Computed values

reactant complex (RC) for the ligand-exchange reaction ScBr3 + SiH2I2 → ScBr2I + SiH2BrI in the gas phase, singlet | ωB97M-V//ωB97X-D3(BJ) (remark: not checked against measurements) | enthalpy at 298 K relative to the separated reactants -70.5 kJ/mol
product complex of the gas-phase abstraction Al(CH3CH(CH3)O)(CH3)2 + NH2 → Al(CH3CH(CH2)O)(CH3)2 + NH3, doublet | PW6B95-D3(BJ)//ωB97X-D3(BJ) (remark: not checked against measurements) | enthalpy at 298 K relative to the separated reactants -117.7 kJ/mol
reactant complex (RC) of the oxidative addition IrH(PF3)3(g) + N2H4(g) → IrH(NH2)2(PF3)3(g), singlet | PW6B95-D3(BJ)//ωB97X-D3(BJ) (remark: not checked against measurements; strong spin-orbit coupling is left out) | enthalpy at 298 K relative to the separated reactants -76.3 kJ/mol
ligand-transfer intermediate in the gas-phase reaction MoO2Br2 + TiCl4 → MoO2BrCl + TiBrCl3, singlet, whose only reacting bonds are the old Mo-Br and the new Mo-Cl, off the path | PBE0-D3(BJ)//ωB97X-D3(BJ) (remark: not checked against measurements) | enthalpy at 298 K relative to the separated reactants -4.3 kJ/mol
the reactant complex of the gas-phase ligand exchange Cu(acac)2 + SiCl4 → Cu(acac)Cl + SiCl3OC(CH3)(CHC(CH3)(O)), doublet; acac: acetylacetonate | PBE0-D3(BJ)//ωB97X-D3(BJ) (remark: not checked against measurements) | enthalpy at 298 K relative to the separated reactants -23.0 kJ/mol
reactant complex of the gas-phase oxidative addition Ru(CH3)Cp(CO) + Cl2 → Ru(CH3)CpCl2(CO), singlet | PW6B95-D3(BJ)//ωB97X-D3(BJ) (remark: not checked against measurements) | enthalpy at 298 K relative to the separated reactants -86.2 kJ/mol
intermediate of the gas-phase ligand exchange Rh(hfac)(CO)2 + AlH(CH3)2 → RhH(CO)2 + Al(hfac)(CH3)2, singlet, with both the old and the new bonds; hfac: hexafluoroacetylacetonate | ωB97M-V//ωB97X-D3(BJ) (remark: not checked against measurements) | enthalpy at 298 K relative to the separated reactants -135.9 kJ/mol
reactant complex of the gas-phase addition WO2Cl2 + SiCl(CH3)3 → WO(Si(CH3)3(O))Cl3, singlet | PW6B95-D3(BJ)//ωB97X-D3(BJ) (remark: not checked against measurements) | enthalpy at 298 K relative to the separated reactants -23.6 kJ/mol
reactant complex of the gas-phase protolysis Ir(cod)Cp + HCOOH → Ir(HCOO)(cod) + CpH, singlet; cod: 1,5-cyclooctadiene | PW6B95-D3(BJ)//ωB97X-D3(BJ) (remark: not checked against measurements) | enthalpy at 298 K relative to the separated reactants -34.4 kJ/mol
reactant complex of the gas-phase abstraction MoH2(EtCp)2 + CH3 → MoH2(cyclo[C(CH2CH2)CHCHCHCH])(EtCp) + CH4, doublet | PBE0-D3(BJ)//ωB97X-D3(BJ) (remark: not checked against measurements) | enthalpy at 298 K relative to the separated reactants -2.4 kJ/mol
the reactant complex of the gas-phase oxidative addition Ir(Me-amd)(CO) + CH3OH → IrH(Me-amd)(CH3O)(CO), singlet; Me-amd: N,N'-dimethylacetamidinate | PBE0-D3(BJ)//ωB97X-D3(BJ) (remark: not checked against measurements) | enthalpy at 298 K relative to the separated reactants -110.9 kJ/mol
reactant complex (RC) of the oxidative addition Rh(CH2CHCH2)(CO)(g) + H2S(g) → RhH(CH2CHCH2)(SH)(CO)(g), singlet | ωB97M-V//ωB97X-D3(BJ) (remark: not checked against measurements) | enthalpy at 298 K relative to the separated reactants -107.3 kJ/mol
the product complex of the gas-phase ligand exchange HfF4 + Ga(CH3)3 → Hf(CH3)F3 + Ga(CH3)2F, singlet | PBE0-D3(BJ)//ωB97X-D3(BJ) (remark: not checked against measurements) | enthalpy at 298 K relative to the separated reactants -55.0 kJ/mol
reactant complex of the gas-phase insertion TaH3Cp2 + SiCl2 → TaH2(SiHCl2)Cp2, singlet | PBE0-D3(BJ)//ωB97X-D3(BJ) (remark: not checked against measurements) | enthalpy at 298 K relative to the separated reactants -94.4 kJ/mol
reactant complex of the gas-phase ligand exchange Hf(N(CH3)2)4 + Al(CH3)2Cl → Hf(N(CH3)2)3Cl + Al(N(CH3)2)(CH3)2, singlet | PBE0-D3(BJ)//ωB97X-D3(BJ) (remark: not checked against measurements) | enthalpy at 298 K relative to the separated reactants -126.9 kJ/mol
pre-reaction complex of the gas-phase protonolysis AlH(CH3)2 + CH3CH(CH3)OH → AlH(CH3CH(CH3)O)(CH3) + CH4, singlet | PBE0-D3(BJ)//ωB97X-D3(BJ) (remark: not checked against measurements) | enthalpy at 298 K relative to the separated reactants -87.4 kJ/mol
reactant complex of the gas-phase protolysis Ir(acac)(cod) + (CH3)2NNH2 → Ir(CH3N(CH3)NH)(cod) + Hacac, singlet; Hacac: acetylacetone (enol), acac: acetylacetonate, cod: 1,5-cyclooctadiene | PBE0-D3(BJ)//ωB97X-D3(BJ) (remark: not checked against measurements) | enthalpy at 298 K relative to the separated reactants -17.3 kJ/mol
product complex of the gas-phase protolysis Ru(MeCp)2 + HCl → Ru(MeCp)Cl + MeCpH, singlet; MeCpH: 1-methylcyclopentadiene | PW6B95-D3(BJ)//ωB97X-D3(BJ) (remark: not checked against measurements) | enthalpy at 298 K relative to the separated reactants 44.9 kJ/mol
reactant complex (RC) for the abstraction Nb(CH3)3Cl2(g) + SiCl3(g) → Nb(CH3)3Cl(g) + SiCl4(g), doublet | ωB97M-V//ωB97X-D3(BJ) (remark: not checked against measurements) | enthalpy at 298 K relative to the separated reactants -14.6 kJ/mol
an intermediate of the gas-phase ligand exchange Co(CH2CHCH2)(CO)3 + BCl3 → CoCl(CO)3 + BCl2CH2CHCH2, singlet, with both the old and the new bonds | r2SCAN-D4//ωB97X-D3(BJ) (remark: not checked against measurements) | enthalpy at 298 K relative to the separated reactants 8.5 kJ/mol
product complex of the gas-phase abstraction Cu(dmap)2 + OH → Cu(CH3N(CH3)CH2C(CH3)O)(dmap) + H2O, singlet; dmap: 1-dimethylamino-2-propoxide | PBE0-D3(BJ)//ωB97X-D3(BJ) (remark: not checked against measurements) | enthalpy at 298 K relative to the separated reactants -257.8 kJ/mol
gas-phase NbF5 + GeH4 ligand-exchange product complex before dissociation into NbHF4 and GeH3F, singlet | PW6B95-D3(BJ)//ωB97X-D3(BJ) (remark: not checked against measurements) | enthalpy at 298 K relative to the separated reactants 61.1 kJ/mol
an intermediate of the gas-phase ligand exchange In(CH3)Cl2 + Al(CH3)3 → In(CH3)2Cl + Al(CH3)2Cl, singlet, with both the old and the new bonds | ωB97M-V//ωB97X-D3(BJ) (remark: not checked against measurements) | enthalpy at 298 K relative to the separated reactants -96.6 kJ/mol
the reactant complex of the gas-phase oxidative addition Ru(PhEt) + HBr → RuH(PhEt)Br, triplet; PhEt: ethylbenzene | ωB97M-V//ωB97X-D3(BJ) (ωB97X-V for some structures) (remark: not checked against measurements) | enthalpy at 298 K relative to the separated reactants -53.6 kJ/mol
reactant complex (RC) of the oxidative addition Rh(CH2CHCH2)(CO)2(g) + PH3(g) → RhH(CH2CHCH2)(PH2)(CO)2(g), singlet | ωB97M-V//ωB97X-D3(BJ) (remark: not checked against measurements) | enthalpy at 298 K relative to the separated reactants -36.4 kJ/mol
intermediate of the gas-phase ligand exchange Ru(EtCp)(dmpd) + AlCl3 → Ru(dmpd)Cl + Al(EtCp)Cl2, singlet, with both the old and the new bonds; dmpd: 2,4-dimethylpentadienyl | ωB97M-V//ωB97X-D3(BJ) (remark: not checked against measurements) | enthalpy at 298 K relative to the separated reactants 0.8 kJ/mol
reactant complex (RC) for the ligand-exchange reaction RhCl(PF3)2 + SiH2I2 → RhI(PF3)2 + SiH2ClI in the gas phase, singlet | ωB97M-V//ωB97X-D3(BJ) (remark: not checked against measurements) | enthalpy at 298 K relative to the separated reactants -93.0 kJ/mol
reactant complex of the gas-phase reaction Hf(CH3O)(MeCp)2(CH3) + HOSiH2OSiH2OH → Hf(OSiH2OSiH2OH)(CH3O)(MeCp)2 + CH4, singlet; path: direct proton transfer from the second OH; second reactant: a molecular model of a pair of neighbouring silanols; surface modeled: silica | r2SCAN-D4//ωB97X-D3(BJ) (remark: not checked against measurements) | enthalpy at 298 K relative to the separated reactants -57.1 kJ/mol
intermediate of the gas-phase oxidative addition NbCp(CO)3 + SiH2Cl2 → NbH(SiHCl2)Cp(CO)3, singlet, with both the old and the new bonds | PBE0-D3(BJ)//ωB97X-D3(BJ) (remark: not checked against measurements) | enthalpy at 298 K relative to the separated reactants -113.4 kJ/mol
reactant complex of the gas-phase ligand exchange Cu(acac)2 + SiH2I2 → Cu(acac)I + SiH2IOC(CH3)(CHC(CH3)(O)), doublet; acac: acetylacetonate | r2SCAN-D4//ωB97X-D3(BJ) (remark: not checked against measurements) | enthalpy at 298 K relative to the separated reactants -24.0 kJ/mol
reactant complex (RC) for the ligand-exchange reaction RuF5 + SiH(CH3)3 → RuHF4 + SiF(CH3)3 in the gas phase, quartet | ωB97M-V//ωB97X-D3(BJ) (remark: not checked against measurements) | enthalpy at 298 K relative to the separated reactants -121.0 kJ/mol
reactant complex of the gas-phase abstraction CuCl + GeH3 → Cu + GeH3Cl, doublet | PBE0-D3(BJ)//ωB97X-D3(BJ) (remark: not checked against measurements) | enthalpy at 298 K relative to the separated reactants -129.4 kJ/mol